Within TASK, Au4Ag5 in I4/mmm is found to have a density of states within about 0.2 eV of the Fermi energy of 0.249 states/eV per atom. Within HSE06, Au3Sb2(0 1 0) in No. 55 (12.6 Å thick film) (remark: doubtful) is found to have a density of states within about 0.2 eV of the Fermi energy of 0.305 states/eV per atom. The (11-20) surface of PdNi3 in R-3m (7.7 Å film) was studied in LDA, where its density of states within about 0.2 eV of the Fermi energy equals 1.793 states/eV per atom, its spin polarization P close to the Fermi level equals -78.61 % and its largest on-site spin moment equals 0.822 μB. The (110) surface of Y5PtTe4 in I4/mmm (8.9 Å film) was studied in HSE06, where its density of states within about 0.2 eV of the Fermi energy equals 0.498 states/eV per atom.